First-principles data

At the Boltzmann equation in r²SCAN level, CaTi₂SnO₆ (space group Amm2, orthorhombic) shows a share of the lattice thermal conductivity that is tunnelling between modes at 300 K by the Boltzmann equation in r2SCAN of 9.18 %, a ratio of the best direction's lattice thermal conductivity to the worst's at 300 K by the Boltzmann equation in r2SCAN of 2.02, a lattice thermal conductivity in its worst direction at 300 K by the Boltzmann equation in r2SCAN of 3.37 W/(m K), a mean width of the phonons, as a share of their frequency, at 300 K by the Boltzmann equation in r2SCAN of 2.48 %, a mean lattice thermal conductivity at 300 K by the Boltzmann equation in r2SCAN of 5.21 W/(m K) and a mean lattice thermal conductivity in r2SCAN at 300 K in grains of 20 nm of 2.87 W/(m K).

According to the Boltzmann equation for a metal (on r²SCAN's electron-phonon coupling, with PBEsol's spin-orbit correction), ScTeS (space group Cmcm) has a mean free path of electrons at 300 K in r2SCAN, with any correction for spin-orbit coupling of 7.0 nm, a phonon-limited resistivity at 300 K in r2SCAN, with any correction for spin-orbit coupling of 36.37 μΩ cm, a resistivity at 300 K of a square wire 8 nm wide in r2SCAN, with any correction for spin-orbit coupling of 16.4 μΩ cm, a Drude lifetime of the electrons at 300 K in r2SCAN, with any correction for spin-orbit coupling of 10.4 fs, a ratio of the highest to the lowest resistivity by direction of 13.53 and a phonon-limited resistivity at 300 K along the best direction of 14.03 μΩ cm.

According to r²SCANh, dolomite-type CaSn(BO₃)₂ (remark: without LO-TO splitting) has a top optical phonon of 1257 cm-1.

According to DFT (r2SCAN), InGa₃N₄ (010) (space group Pmn2₁, orthorhombic) has an ionization energy of 5.42 eV.

At the DFT (r2SCAN) level, Sc4Mg5 (space group I4/mmm) shows a volume of 23.6 Å³/atom.

According to r²SCAN+U, LiNiTiO₄ (space group C2/c, monoclinic) has a net moment of 0.00 μB/atom.

At the PBE0 level, CuTaO₃ (space group C2/m, monoclinic) shows an energy of formation of -2.22 eV/atom.

At the r²SCAN with the gap of HSE06, with independent particles level, Mg₃UN₄ (space group Cmmm, orthorhombic) shows a film's extinction coefficient k at 365 nm of 0.23 and a film's refractive index n at 365 nm of 2.94.

At the r²SCAN+rVV10 level, NaAsTe₂ (100) (space group C2, monoclinic) shows a surface energy of 0.22 J/m2.

At the DFT (r2SCAN) level, Hf₂Mo₂C₃ (001) (space group C2/m, monoclinic) shows a surface energy of 2.38 J/m2.

According to hybrid DFT (HSE06), Sr3Zr2O7 (space group Cmcm) has a calculated band gap of 5.08 eV.

According to r²SCAN+rVV10, YThAs₂ (space group I4₁/amd, tetragonal) has a volume of 25.8 Å³/atom.